Simulation summary

Q: What does r2SCAN+rVV10 give for bismuth-site strontium (site 2 of 2) in trigonal GeBi4Te7 [P-3m1, #164] (1 in every 16 substituted)?
A: The a is 4.361 Å, the lattice constant c is 24.31 Å, the average bond length at the dopant site (6 nearest neighbors) is 3.241 Å and the volume change per atom is -0.384 %.

Task: estimate the PBEsol result for orthorhombic Cu3AgSr2Sb4 [C222, #21].
Answer: a 6.449 Å, unit cell dimension b 6.460 Å and lattice constant c 10.83 Å

Q: What does r2SCAN give for indium-site germanium in tetragonal In2Hf [P4/mmm, #123] (1 in every 16 substituted)?
A: The a is 3.111 Å, the lattice constant c is 7.206 Å, the average bond length at the dopant site (9 nearest neighbors) is 3.001 Å and the volume change per atom is -1.022 %.

Task: estimate the r2SCAN result for Hf substituting for Sr in rock-salt SrO [Fm-3m] (1 in 16).
Answer: a 5.115 Å, average bond length at the dopant site (6 nearest neighbors) 2.169 Å and volume change per atom -3.142 %